DFT results

## bare Mo(110) against amorphous Si3N4 having 4.3 NH2 and 4.3 NH sites per nm², initial uptake of Mo(CO)6 after the inhibitor 2,2,6,6-tetramethyl-3,5-heptanedione (enol) (100 Pa; a full layer wherever it stays), under 10 Pa of precursor
transition-state theory on r²SCAN+rVV10 (no better than guessing on published processes) results
remark: this method missed its lab check on sticking probabilities; first steps on ideal surfaces, not a film's selectivity; one patch of a glass that a learned potential made; the slab has a lower form; this approach missed its lab check on selectivity; uptake on Mo(110) is rough
log10 of the uptake rate on Mo(110) over that on Si3N4 (150 °C): 10.8
log10 of the uptake rate on Mo(110) over that on Si3N4 (250 °C): 8.5
log10 of the uptake rate on Mo(110) over that on Si3N4 (350 °C): 6.9